Compound; Symmetry; System; Functional; Quadrupole coupling eQVzz/h of ⁶⁷Zn [MHz]; Net spin on the atom (in its Voronoi cell) [electrons]
wurtzite AlN; -; zinc-lithium pair (Zn_{Al}–Li_{Al}), charge 0, spin 3/2, about Cs symmetry, nucleus: Zn with 4 N at 1.98 to 2.04 Å, part of the defect, 3.78 Å from the atom with the most spin; r²SCAN on HSE06 geometries; 23.2; 0.051
α-Al2O3; R-3c; Zn on Al's site next to Zr on Al's site, charge -1, spin 1/2, about C1 symmetry, nucleus: Zn with 6 O at 1.91 to 2.24 Å, part of the defect, 2.82 Å from the atom with the most spin; PBEsol on HSE06 geometries; 17.6; 0.009